Simulation summary

Calculations on formation of cyclo[C(CH₂CH₃)(O)CCCHCHCH]* and H* from cyclo[C(CH₂CH₃)(O)CCHCHCHCH]* on the Mo(321) facet with harmonic transition-state theory on RPBE//rev-vdW-DF2 yield a log10 k_fwd (s⁻¹) at 200 °C of 6.9, a log10 k_fwd (s⁻¹) at 300 °C of 8.1, a log10 k_fwd (s⁻¹) at 400 °C of 8.9 and a log10 kb (s⁻¹ per site, unit coverages) at 300 °C of -0.4.
Calculations on single K atom on suspended single-layer 1T-PtSe₂ with one V_Se in the top face (where it lands from below) with r2SCAN+rVV10 yield a Bader partial charge of potassium of 0.88 e, a site-projected moment of K (Hirshfeld scheme) of 0.01 μ_B, a M_tot of 1 μ_B and a nearest-neighbour K–Se distance of 3.19 Å.
With r2SCAN meta-GGA, we obtain for a Ga atom (neighbours O at 1.90, 1.92, 1.97, 1.99 and 2.03 Å; nearest metal Ga at 2.85 Å; 4.62 Å from the defect) at interstitial H (charge 0; as unbonded H; nearest metals Ga at 2.2 Å, Ga at 2.9 Å, Ga at 3.0 Å, Ga at 3.1 Å and Ga at 3.1 Å) in amorphous InGaO_x (In/Ga = 1/5) (remark: a learned potential made the glass; this form is never the stable one in HSE06) a spin-up minus spin-down s-electron count in the atomic PAW sphere of 0.001 electrons, a np↑ − np↓ within the atomic PAW sphere of 0.002 electrons and a d component of the site-projected spin magnetisation (PAW sphere) of 0.001 electrons.
With r2SCAN-D4//PBE0-D3(BJ), we obtain for the gas-phase reaction BiMe2(NHtBu) → BiMe2 + NHtBu (remark: not checked against measurements) a bond dissociation enthalpy, ΔH_298 of 192.4 kJ mol⁻¹.
With r2SCAN meta-GGA, we obtain for an O vacancy near the HfO₂/SiO₂/Si₀.₇₅Ge₀.₂₅(001) interface (Si₀.₇₅Ge₀.₂₅ strained to Si) (0.3 Å into the Si0.75Ge0.25 from interface 1, the upper (001) face of Si0.75Ge0.25 against SiO2, total charge 0, reaction: among the atoms of Si-Si + HCl, a step that breaks Si-Si and O-H and forms Si-H and Si-H) (remark: one path at one site in one model; not checked against measurements) an EIS relative to neutral site + HCl(g) of -1.04 eV.
With ωB97M-V//ωB97X-D3(BJ), we obtain for the gas-phase dissociative ionization e⁻ + AuMe(PH3) → Au(PH3) + CH3⁺ + 2 e⁻ (remark: not checked against measurements) a 0 K thermochemical threshold energy of 12.96 eV.
With DD-PBE0 on HSE06 geometries, we obtain for N at an interstitial site (Nᵢ) in beta-Ga₂O₃ (#12) (charge 0, spin 1/2, about C1 symmetry, nucleus: O with 1 N at 1.32 Å and 1 Ga at 1.90 Å, 1.32 Å from the atom with the most spin) (remark: the sign means little, as η is near 1) an eQV_zz/h at the ¹⁷O nucleus of 11.0 MHz.
Calculations on an O atom (in C2H6HfO2; bonded to C and Hf) of the adsorbed product of the step O-H* + O-Hf(OMe)3* → (O)2Hf(OMe)2* + MeOH (earlier: Hf(OMe)4 monomer binds at O-H and loses OMe as MeOH) on (1̄11)-oriented monoclinic HfO₂ after surface hydroxylation (2.3 × 10¹⁴ terminal and 2.3 × 10¹⁴ bridging OH groups/cm²) (coverage 0.76 per nm²) with r2SCAN on r2SCAN+rVV10 geometries (remark: the product may have lower forms) yield a net Bader charge of the oxygen atom in the ground state of -1.24 e, a net Bader charge of the core-ionized oxygen atom, core-hole charge included of -0.70 e and a change in adsorbate Bader electron population from the ground state to the core-hole state (overestimates electron transfer) of 0.25.